DFT results

[TM] hexagonal ZrP [P6₃/mmc], S_P center (site 1 of 2), 1 out of 16: near-Fermi-level density of states (DOS, window half-width ≈ 0.4 eV) = 0.323 states/eV per atom